Compound	Space group	Theory	Result
cubic CsPbBr3	Pm-3m	r2SCAN+rVV10	formation enthalpy -1.5 eV atom⁻¹
L21 Co2VAl	-	DFT-r2SCAN	crystallographic density Dx 6.95 g/cm³; ΔE vs. competing phases -81 meV/atom; cohesive energy (E_coh) 4.87 eV atom⁻¹; electronic density of states at the Fermi level N(EF) 0.28 per eV per atom